First-principles data

crystal	symmetry	method	remark	E_mix (ref. VMoGe₄ and VMoSi₄, both Cmme) [meV atom⁻¹]
V2Mo2Si7Ge	Cm	rSCAN	doubtful: it includes the strain energy of another functional's geometry	10.13
VMoSi₂Ge₂	Aem2	AM05	doubtful: it includes the strain energy of another functional's geometry	25.32